First-principles data

## tetragonal Co2 Ge1 (P4/nmm, no. 129)
r²SCAN results
field gradient Vzz (Ge): -4.28 ×10²¹ V/m²
field gradient's asymmetry (Ge): 0.00
quadrupole coupling size (Ge): 20.3 MHz
highest NQR line (Ge): 3.38 MHz

## orthorhombic Ni1 Pd1 (Pmma, no. 51)
r²SCAN results
formation energy: 0.03 eV/atom

## orthorhombic Ca6 In5 Sn1 (Cmmm, no. 65)
r²SCAN results
nearest neighbours (Ca–In): 3.25 Å
nearest neighbours (Ca–Sn): 3.29 Å

## cubic Al1 Co1 Fe1 Si1 (F-43m, no. 216)
r2SCAN with spin–orbit coupling results
magnetic anisotropy constant: 0.16 MJ/m³
magnetic anisotropy energy: 0.042 meV per magnetic atom